{"formula": "bare Ni(111)", "case": "ordered monolayer of the alcohol C8H18O (R-OH → RO* + ½ H2, R = octyl), 3.85 molecules per nm², 1 per cell", "xc": "r2SCAN+rVV10 on rev-vdW-DF2 geometries", "remark": "not checked against measurements; uncertain by about 0.2 μB", "adsorbate-induced shift in the spin moment of the FM slab [μB per molecule]": -0.2}
{"formula": "pristine (0001) facet of Co", "case": "ordered monolayer of the carboxylic acid C12H25NO2 (R-COOH → RCOO* + ½ H2, R = 11-aminoundecyl), 5.44 molecules per nm², 2 per cell", "xc": "r2SCAN+rVV10 on rev-vdW-DF2 geometries", "remark": "not checked against measurements; uncertain by about 0.2 μB", "adsorbate-induced shift in the spin moment of the FM slab [μB per molecule]": 0.2}